Calculated properties

At the LDA level, C substituting for N (next to 3 Si) in Ge3Si3N8 (P-6) (1 in 16) (remark: doubtful) shows a total spin magnetic moment of the cell of 0.995 Bohr magnetons.